DFT results

wurtzite GaN, magnesium–calcium defect pair (Mg_Ga–Ca_Ga) / r2SCAN / lowest obtained energy ΔE_min at 4.5 Å defect spacing and charge -2, measured from the closest-pair configuration -0.23 eV
4H-SiC, phosphorus–gallium defect pair (P_Si–Ga_Si) / r2SCAN / lowest obtained energy ΔE_min at 4.36 Å defect spacing and charge 0, measured from the closest-pair configuration 0.17 eV
w-AlN, titanium–beryllium defect pair (Ti_Al–Be_Al) / r2SCAN / lowest obtained energy ΔE_min at 4.37 Å defect spacing and charge 0, measured from the closest-pair configuration 0.24 eV
monoclinic HfO2 (space group P21/c), Sc on Hf's site next to Ti on Hf's site / r2SCAN / lowest obtained energy ΔE_min at 4.54 Å defect spacing and charge -1, measured from the closest-pair configuration 0.08 eV
wurtzite ZnO (space group P63mc), F on O's site next to a vacancy of O / r2SCAN / lowest obtained energy ΔE_min at 4.56 Å defect spacing and charge +3, measured from the closest-pair configuration -0.23 eV